Simulation summary

[harmonic transition-state theory on rev-vdW-DF2] reaction Al(C2H5)2(Cp)* → Al(C2H5)2* + (Cp)* on Al-terminated D023-ZrAl3(110) (remark: this method missed its lab check on barriers; a reactant or product has no intact minimum): log10 k_fwd (s⁻¹) at 200 °C = 8.0, log10 k_fwd (s⁻¹) at 300 °C = 8.9, log10 k_fwd (s⁻¹) at 400 °C = 9.6, log10 of the reactive uptake coefficient per gas-surface collision at T = 300 °C = 0.0
[harmonic transition-state theory on RPBE//rev-vdW-DF2] surface step MoO2Br2* + SiI3* → MoO2Br* + SiBrI3* at MoSi2(110) in its tetragonal phase with mixed Mo/Si termination (remark: a much lower path may exist): log10 of the forward reaction rate per site in s⁻¹ at unit coverages and 200 °C = -0.2, log10 of the forward reaction rate per site in s⁻¹ at unit coverages and 300 °C = 2.1, log10 of the forward reaction rate per site in s⁻¹ at unit coverages and 400 °C = 3.8, log10 of the reverse rate constant in s⁻¹ at 300 °C, per site at unit coverages = 7.1
[harmonic transition-state theory on RPBE//rev-vdW-DF2] decomposition of surface-bound N2O to surface-bound N2 and O on Mo(110) with 10.7 coadsorbed CO per nm², simulation cell of 1.12 nm² in the surface plane (remark: an adsorbed state may be short-lived; the layer rearranges into a higher form than its reference, and a lower one may exist; the reactant is unbound in this method, so this means little): log10 k_fwd (s⁻¹) at 200 °C = 12.3, log10 k_fwd (s⁻¹) at 300 °C = 12.5, log10 k_fwd (s⁻¹) at 400 °C = 12.6
[harmonic transition-state theory on optB88-vdW//rev-vdW-DF2] decomposition of surface-bound CHCHCCHCHCC to surface-bound CHCHCCHCH and C2 on aluminum-terminated NiAl(100) (remark: the same calculation in rev-vdW-DF2 missed its lab check on barriers): log10 k_fwd (s⁻¹) at 200 °C = 2.7, log10 k_fwd (s⁻¹) at 300 °C = 4.6, log10 k_fwd (s⁻¹) at 400 °C = 6.0, log10 of the reverse rate constant in s⁻¹ at 300 °C, per site at unit coverages = 0.9
[harmonic transition-state theory on rev-vdW-DF2] reaction Hf(NH2)CpCl2* → Hf(NH2)CpCl* + Cl* on Hf/N-terminated HfN(100) (remark: this method missed its lab check on barriers): log10 k_fwd (s⁻¹) at 200 °C = 9.6, log10 k_fwd (s⁻¹) at 300 °C = 10.2, log10 k_fwd (s⁻¹) at 400 °C = 10.5
[harmonic transition-state theory on optB88-vdW//rev-vdW-DF2] CH2CH(ads) → CH2(ads) + CH(ads) on Rh(100) (remark: the same calculation in rev-vdW-DF2 missed its lab check on barriers): log10 k_fwd (s⁻¹) at 200 °C = 1.8, log10 k_fwd (s⁻¹) at 300 °C = 3.8, log10 k_fwd (s⁻¹) at 400 °C = 5.2, log10 of the reverse rate constant in s⁻¹ at 300 °C, per site at unit coverages = 0.4
[harmonic transition-state theory on r2SCAN+rVV10//rev-vdW-DF2] decomposition of surface-bound CH3CH2CH to surface-bound CH3CH2C and hydrogen adatom on Ir(100) (remark: the same calculation in rev-vdW-DF2 missed its lab check on barriers): log10 k_fwd (s⁻¹) at 200 °C = 13.0, log10 k_fwd (s⁻¹) at 300 °C = 13.1, log10 k_fwd (s⁻¹) at 400 °C = 13.1, log10 of the reverse rate constant in s⁻¹ at 300 °C, per site at unit coverages = 3.5
[harmonic transition-state theory on RPBE//rev-vdW-DF2] reaction Ru(C6H6)(tmm)* + O* → Ru(CH2C(CH)CH2)(C6H6)* + OH* on Ru(0001) precovered with 10.1 O per nm², 1.59 nm² cell, tmm: trimethylenemethane (remark: may be too fast, as any rise to the separated fragments isn't counted): log10 of the forward reaction rate per site in s⁻¹ at unit coverages and 200 °C = 0.0, log10 of the forward reaction rate per site in s⁻¹ at unit coverages and 300 °C = 2.3, log10 of the forward reaction rate per site in s⁻¹ at unit coverages and 400 °C = 3.9